First-principles data

According to rVV10, an isolated sheet of PtInF6 in C2/m, No. 12 (2 layers) (remark: doubtful: the average over energy may be far from the value at the Fermi level itself, and can even change the other way) has a density of states N(E) averaged over approximately E_F ± 0.2 eV of 0.602 states/eV per atom.

According to optB86b-vdW, a thin (101)-oriented layer of Ti3Mo2Zn (about 9 Å thick ({310} on the underlying cubic axes)) has a density of states N(E) averaged over approximately E_F ± 0.2 eV of 1.145 states/eV per atom.

According to GGA-PBEsol, the (010) surface of Sc2PtPdGa4 in Amm2 (10.6 Å film) has a density of states N(E) averaged over approximately E_F ± 0.2 eV of 0.570 states/eV per atom.

According to r²SCAN, the (100) facet of SrMg2Rh2 in P4/mbm, No. 127 (11.6 Å film) has a density of states N(E) averaged over approximately E_F ± 0.2 eV of 0.550 states/eV per atom.

According to r²SCAN+D3(BJ), 4H hexagonal Ag has a density of states N(E) averaged over approximately E_F ± 0.2 eV of 0.262 states/eV per atom and a ⟨v_F⟩ of 14.28 10⁵ m/s.

According to HSE, Ti3IrRh2 in P4/mmm has a density of states N(E) averaged over approximately E_F ± 0.2 eV of 0.647 states/eV per atom.

At the vdW-DF3-opt2 level, the (11-20) surface of Ti4SnC2Se in P-6m2 (8.0 Å film) shows a density of states N(E) averaged over approximately E_F ± 0.2 eV of 0.546 states/eV per atom.

According to r²SCAN-L, Ga3NPSb in Imm2, No. 44 has a density of states N(E) averaged over approximately E_F ± 0.2 eV of 0.188 states/eV per atom.

At the DFT-LDA level, the (10-10) facet of MgZrAl in P-62m, No. 189 (6.8 Å film) shows a density of states N(E) averaged over approximately E_F ± 0.2 eV of 1.105 states/eV per atom.

According to r²SCAN, the (001) facet of CrAg8 in I4/mmm, No. 139 (6.1 Å film) (remark: doubtful) has a density of states N(E) averaged over approximately E_F ± 0.2 eV of 0.380 states/eV per atom.

At the DFT-LDA level, a thin (100)-oriented layer of TiPdNiAu (about 8 Å thick, with Cd for the outermost Au) shows a density of states N(E) averaged over approximately E_F ± 0.2 eV of 0.741 states/eV per atom.

At the r²SCAN level, the (010) facet of V9Ir in C2/m, No. 12 (8.4 Å film) shows a density of states N(E) averaged over approximately E_F ± 0.2 eV of 1.160 states/eV per atom.